DFT results

- pair of neutral Os and Bi atoms in vacuum, lowest electronic state found, relative to the separate atoms: scalar-relativistic LDA (remark: not checked against measurements; lacks spin-orbit coupling, which matters here) interaction energy at a separation of 1.2 Å 152.7 eV, interaction energy at a separation of 1.3 Å 98.76 eV, interaction energy at a separation of 1.4 Å 63.33 eV, interaction energy at a separation of 1.5 Å 39.88 eV, interaction energy at a separation of 1.6 Å 24.57 eV, interaction energy at a separation of 1.8 Å 6.639 eV
- pair of neutral Nb and Ir atoms in vacuum, lowest electronic state found, relative to the separate atoms: scalar-relativistic r2SCAN (remark: not checked against measurements) interaction energy at a separation of 0.35 Å 10577.0 eV, interaction energy at a separation of 0.4 Å 7263.2 eV, interaction energy at a separation of 0.45 Å 5074.2 eV, interaction energy at a separation of 0.5 Å 3585.8 eV, interaction energy at a separation of 0.6 Å 1922.7 eV, interaction energy at a separation of 0.7 Å 1106.7 eV
- pair of neutral B and F atoms in vacuum, lowest electronic state found, relative to the separate atoms: scalar-relativistic LDA (remark: not checked against measurements) interaction energy at a separation of 0.05 Å 9366.6 eV, interaction energy at a separation of 0.07 Å 6005.3 eV, interaction energy at a separation of 0.1 Å 3610.5 eV, interaction energy at a separation of 0.125 Å 2548.8 eV, interaction energy at a separation of 0.15 Å 1873.5 eV, interaction energy at a separation of 0.2 Å 1098.3 eV
- pair of neutral Mg and La atoms in vacuum, lowest electronic state found, relative to the separate atoms: scalar-relativistic LDA (remark: not checked against measurements) interaction energy at a separation of 0.6 Å 720.4 eV, interaction energy at a separation of 0.7 Å 434.1 eV, interaction energy at a separation of 0.8 Å 267.3 eV, interaction energy at a separation of 0.9 Å 172.6 eV, interaction energy at a separation of 1 Å 117.7 eV, interaction energy at a separation of 1.1 Å 83.70 eV
- pair of neutral Cu and Y atoms in vacuum, lowest electronic state found, relative to the separate atoms: scalar-relativistic MP2 (remark: not checked against measurements; less sure, as one determinant describes the pair poorly) interaction energy at a separation of 0.9 Å 185.3 eV, interaction energy at a separation of 1 Å 114.0 eV, interaction energy at a separation of 1.1 Å 71.29 eV, interaction energy at a separation of 1.2 Å 44.65 eV, interaction energy at a separation of 1.3 Å 27.81 eV, interaction energy at a separation of 1.4 Å 17.23 eV
- pair of neutral Ne and In atoms in vacuum, lowest electronic state found, relative to the separate atoms: scalar-relativistic r2SCAN (remark: not checked against measurements) interaction energy at a separation of 1.1 Å 56.05 eV, interaction energy at a separation of 1.2 Å 35.35 eV, interaction energy at a separation of 1.3 Å 22.40 eV, interaction energy at a separation of 1.4 Å 14.33 eV, interaction energy at a separation of 1.5 Å 9.284 eV, interaction energy at a separation of 1.6 Å 6.094 eV
- an isolated pair of neutral He and Re atoms, lowest electronic state found, relative to the separate atoms: scalar-relativistic LDA (remark: not checked against measurements; lacks spin-orbit coupling, which matters here) interaction energy at a separation of 1.2 Å 7.285 eV, interaction energy at a separation of 1.3 Å 4.657 eV, interaction energy at a separation of 1.4 Å 3.178 eV, interaction energy at a separation of 1.5 Å 2.405 eV, interaction energy at a separation of 1.6 Å 1.955 eV, interaction energy at a separation of 1.8 Å 1.076 eV
- pair of neutral Fe and In atoms in vacuum, lowest electronic state found, relative to the separate atoms: scalar-relativistic LDA (remark: not checked against measurements) interaction energy at a separation of 1.3 Å 38.74 eV, interaction energy at a separation of 1.4 Å 24.53 eV, interaction energy at a separation of 1.5 Å 15.31 eV, interaction energy at a separation of 1.6 Å 9.032 eV, interaction energy at a separation of 1.8 Å 2.167 eV, interaction energy at a separation of 2 Å -0.713 eV
- pair of neutral H and V atoms in vacuum, lowest electronic state found, relative to the separate atoms: scalar-relativistic MP2 (remark: not checked against measurements) interaction energy at a separation of 0.25 Å 380.2 eV, interaction energy at a separation of 0.3 Å 258.4 eV, interaction energy at a separation of 0.35 Å 179.3 eV, interaction energy at a separation of 0.4 Å 126.6 eV, interaction energy at a separation of 0.45 Å 90.95 eV, interaction energy at a separation of 0.5 Å 66.51 eV
- pair of neutral Se and Hf atoms in vacuum, lowest electronic state found, relative to the separate atoms: scalar-relativistic CCSD(T) (remark: not checked against measurements) interaction energy at a separation of 0.35 Å 8432.9 eV, interaction energy at a separation of 0.6 Å 1531.0 eV, interaction energy at a separation of 0.7 Å 843.3 eV, interaction energy at a separation of 0.8 Å 496.2 eV, interaction energy at a separation of 0.9 Å 306.5 eV
- pair of neutral Co and Te atoms in vacuum, lowest electronic state found, relative to the separate atoms: scalar-relativistic LDA (remark: not checked against measurements) interaction energy at a separation of 0.7 Å 648.9 eV, interaction energy at a separation of 0.8 Å 396.5 eV, interaction energy at a separation of 0.9 Å 248.3 eV, interaction energy at a separation of 1 Å 154.3 eV, interaction energy at a separation of 1.1 Å 94.67 eV, interaction energy at a separation of 1.2 Å 58.77 eV
- pair of neutral Al and Kr atoms in vacuum, lowest electronic state found, relative to the separate atoms: scalar-relativistic LDA (remark: not checked against measurements) interaction energy at a separation of 1.8 Å 4.999 eV, interaction energy at a separation of 2 Å 2.383 eV, interaction energy at a separation of 2.2 Å 1.097 eV, interaction energy at a separation of 2.4 Å 0.447 eV, interaction energy at a separation of 2.6 Å 0.120 eV, interaction energy at a separation of 2.8 Å -0.037 eV
- pair of neutral He and O atoms in vacuum, lowest electronic state found, relative to the separate atoms: scalar-relativistic MP2 (remark: not checked against measurements) interaction energy at a separation of 0.6 Å 17.23 eV, interaction energy at a separation of 0.7 Å 8.755 eV, interaction energy at a separation of 0.8 Å 5.065 eV, interaction energy at a separation of 0.9 Å 3.538 eV, interaction energy at a separation of 1 Å 2.958 eV, interaction energy at a separation of 1.1 Å 2.771 eV
- pair of neutral S and Cu atoms in vacuum, lowest electronic state found, relative to the separate atoms: scalar-relativistic LDA (remark: not checked against measurements) interaction energy at a separation of 0.5 Å 885.8 eV, interaction energy at a separation of 0.6 Å 500.6 eV, interaction energy at a separation of 0.7 Å 274.5 eV, interaction energy at a separation of 0.8 Å 154.5 eV, interaction energy at a separation of 0.9 Å 90.65 eV, interaction energy at a separation of 1 Å 55.00 eV
- an isolated pair of neutral K and Cu atoms, lowest electronic state found, relative to the separate atoms: scalar-relativistic MP2 (remark: not checked against measurements) interaction energy at a separation of 1.8 Å 1.621 eV, interaction energy at a separation of 2 Å 0.173 eV, interaction energy at a separation of 2.2 Å -0.662 eV
- pair of neutral Ar and W atoms in vacuum, lowest electronic state found, relative to the separate atoms: scalar-relativistic r2SCAN (remark: not checked against measurements) interaction energy at a separation of 0.7 Å 586.6 eV, interaction energy at a separation of 0.8 Å 357.7 eV, interaction energy at a separation of 0.9 Å 222.2 eV
- pair of neutral N and Ne atoms in vacuum, lowest electronic state found, relative to the separate atoms: scalar-relativistic CCSD(T) (remark: not checked against measurements) interaction energy at a separation of 0.07 Å 9171.3 eV, interaction energy at a separation of 0.1 Å 5468.1 eV, interaction energy at a separation of 0.125 Å 3836.9 eV, interaction energy at a separation of 0.15 Å 2817.8 eV, interaction energy at a separation of 0.2 Å 1683.9 eV, interaction energy at a separation of 0.25 Å 1114.0 eV
- pair of neutral Be and Rb atoms in vacuum, lowest electronic state found, relative to the separate atoms: scalar-relativistic LDA (remark: not checked against measurements) interaction energy at a separation of 2.4 Å 0.676 eV, interaction energy at a separation of 2.6 Å 0.235 eV, interaction energy at a separation of 2.8 Å -0.110 eV, interaction energy at a separation of 3 Å -0.301 eV
- an isolated pair of neutral V and Ru atoms, lowest electronic state found, relative to the separate atoms: scalar-relativistic PBE0 (remark: not checked against measurements) interaction energy at a separation of 0.25 Å 10359.7 eV, interaction energy at a separation of 0.3 Å 6832.1 eV, interaction energy at a separation of 0.35 Å 4564.5 eV, interaction energy at a separation of 0.4 Å 3182.6 eV, interaction energy at a separation of 0.45 Å 2286.1 eV, interaction energy at a separation of 0.5 Å 1678.0 eV
- pair of neutral H and O atoms in vacuum, lowest electronic state found, relative to the separate atoms: scalar-relativistic MP2 (remark: not checked against measurements) interaction energy at a separation of 0.05 Å 1738.2 eV, interaction energy at a separation of 0.07 Å 1125.9 eV, interaction energy at a separation of 0.1 Å 690.8 eV, interaction energy at a separation of 0.125 Å 499.1 eV, interaction energy at a separation of 0.15 Å 376.4 eV, interaction energy at a separation of 0.2 Å 229.8 eV
- pair of neutral Cl and La atoms in vacuum, lowest electronic state found, relative to the separate atoms: scalar-relativistic ωB97M-V (remark: not checked against measurements) interaction energy at a separation of 1.2 Å 76.98 eV, interaction energy at a separation of 1.3 Å 50.87 eV, interaction energy at a separation of 1.4 Å 33.56 eV, interaction energy at a separation of 1.5 Å 21.43 eV, interaction energy at a separation of 1.6 Å 12.71 eV, interaction energy at a separation of 1.8 Å 2.551 eV
- an isolated pair of neutral Ca and Co atoms, lowest electronic state found, relative to the separate atoms: scalar-relativistic Hartree-Fock (remark: not checked against measurements) interaction energy at a separation of 0.2 Å 10139.0 eV, interaction energy at a separation of 0.25 Å 6277.7 eV, interaction energy at a separation of 0.3 Å 4030.1 eV, interaction energy at a separation of 0.35 Å 2700.1 eV, interaction energy at a separation of 0.4 Å 1890.6 eV, interaction energy at a separation of 0.45 Å 1378.0 eV
- pair of neutral H and S atoms in vacuum, lowest electronic state found, relative to the separate atoms: scalar-relativistic CCSD(T) (remark: not checked against measurements) interaction energy at a separation of 0.6 Å 33.50 eV, interaction energy at a separation of 0.7 Å 17.47 eV, interaction energy at a separation of 0.8 Å 7.976 eV, interaction energy at a separation of 0.9 Å 2.400 eV, interaction energy at a separation of 1 Å -0.801 eV, interaction energy at a separation of 1.1 Å -2.550 eV
- an isolated pair of neutral Cl and Ge atoms, lowest electronic state found, relative to the separate atoms: scalar-relativistic Hartree-Fock (remark: not checked against measurements) interaction energy at a separation of 0.2 Å 10207.3 eV, interaction energy at a separation of 0.25 Å 6299.6 eV, interaction energy at a separation of 0.3 Å 4064.5 eV, interaction energy at a separation of 0.35 Å 2755.6 eV, interaction energy at a separation of 0.4 Å 1955.2 eV, interaction energy at a separation of 0.45 Å 1440.4 eV
- pair of neutral Rh and Tl atoms in vacuum, lowest electronic state found, relative to the separate atoms: scalar-relativistic PBE0 (remark: not checked against measurements; lacks spin-orbit coupling, which matters here) interaction energy at a separation of 1.1 Å 192.1 eV, interaction energy at a separation of 1.2 Å 125.4 eV, interaction energy at a separation of 1.3 Å 81.96 eV, interaction energy at a separation of 1.4 Å 53.14 eV, interaction energy at a separation of 1.5 Å 34.00 eV, interaction energy at a separation of 1.6 Å 21.26 eV
- pair of neutral O and Mo atoms in vacuum, lowest electronic state found, relative to the separate atoms: scalar-relativistic PBE0 (remark: not checked against measurements) interaction energy at a separation of 1 Å 34.21 eV, interaction energy at a separation of 1.1 Å 17.11 eV, interaction energy at a separation of 1.2 Å 6.984 eV, interaction energy at a separation of 1.3 Å 1.001 eV, interaction energy at a separation of 1.4 Å -2.355 eV, interaction energy at a separation of 1.5 Å -3.997 eV
- an isolated pair of neutral Mo and Re atoms, lowest electronic state found, relative to the separate atoms: scalar-relativistic MP2 (remark: not checked against measurements; lacks spin-orbit coupling, which matters here) interaction energy at a separation of 1.1 Å 128.3 eV, interaction energy at a separation of 1.2 Å 74.08 eV, interaction energy at a separation of 1.3 Å 40.62 eV, interaction energy at a separation of 2 Å -3.526 eV
- pair of neutral As and Tl atoms in vacuum, lowest electronic state found, relative to the separate atoms: scalar-relativistic MP2 (remark: not checked against measurements; lacks spin-orbit coupling, which matters here) interaction energy at a separation of 1.8 Å 4.609 eV, interaction energy at a separation of 2 Å 0.950 eV, interaction energy at a separation of 2.2 Å -0.410 eV, interaction energy at a separation of 2.4 Å -1.083 eV
- pair of neutral Mg and Se atoms in vacuum, lowest electronic state found, relative to the separate atoms: scalar-relativistic r2SCAN (remark: not checked against measurements) interaction energy at a separation of 0.2 Å 7819.3 eV, interaction energy at a separation of 0.25 Å 4914.8 eV, interaction energy at a separation of 0.3 Å 3217.7 eV, interaction energy at a separation of 0.35 Å 2181.3 eV, interaction energy at a separation of 0.4 Å 1530.4 eV, interaction energy at a separation of 0.45 Å 1111.0 eV
- pair of neutral Al and Zr atoms in vacuum, lowest electronic state found, relative to the separate atoms: scalar-relativistic CCSD(T) (remark: not checked against measurements) interaction energy at a separation of 1.2 Å 47.29 eV, interaction energy at a separation of 1.3 Å 31.19 eV, interaction energy at a separation of 1.4 Å 20.71 eV, interaction energy at a separation of 2 Å 0.860 eV, interaction energy at a separation of 2.2 Å -0.366 eV, interaction energy at a separation of 2.4 Å -1.149 eV
- pair of neutral Al and Pb atoms in vacuum, lowest electronic state found, relative to the separate atoms: scalar-relativistic ωB97M-V (remark: not checked against measurements; lacks spin-orbit coupling, which matters here) interaction energy at a separation of 1 Å 135.1 eV, interaction energy at a separation of 1.1 Å 87.09 eV, interaction energy at a separation of 1.2 Å 57.23 eV, interaction energy at a separation of 1.3 Å 38.15 eV, interaction energy at a separation of 1.4 Å 25.59 eV, interaction energy at a separation of 1.5 Å 17.12 eV
- an isolated pair of neutral F and Fe atoms, lowest electronic state found, relative to the separate atoms: scalar-relativistic Hartree-Fock (remark: not checked against measurements) interaction energy at a separation of 0.9 Å 54.21 eV, interaction energy at a separation of 1 Å 33.46 eV, interaction energy at a separation of 1.1 Å 19.47 eV, interaction energy at a separation of 1.2 Å 10.50 eV, interaction energy at a separation of 1.3 Å 4.591 eV, interaction energy at a separation of 1.4 Å 0.692 eV